* AgCu₃As₄S₄ (space group Pm, no. 6): PET-OMat-S (machine-learned potential) ΔEf -0.1 eV/atom
* TiWO₅ (space group I4mm, no. 107): PBE ΔEf -2.4 eV/atom